Calculated properties

Compound, Space group, Case, Theory, Remark, Highest zone-center phonon frequency [cm⁻¹]
SrSnHgO2Br2, Cm, -, r2SCAN, without LO-TO splitting, 536
TiAl3-type InPd3, #139, -1% (110) biaxial strain, PBEsol, without LO-TO splitting, 212
intermetallic HfCdGa2, #123, -, HSE06, without LO-TO splitting, 195
Sr3YO, Pm-3m, -, HSE06, without LO-TO splitting, 175